crystal, case, method, shortest C–F bond length [Å], d_max(C–F) [Å], d(C–C) [Å], height above the topmost non-hydrogen atom of the adsorbate-free surface [Å]
bare monoclinic ZrO2(-111), "C atom (bonded to 2 F and 2 C; one of 4 alike) of intact adsorbed octafluorocyclobutane, coverage 0.75 per nm²", r²SCAN+rVV10, 1.33, 1.34, 1.57, 3.6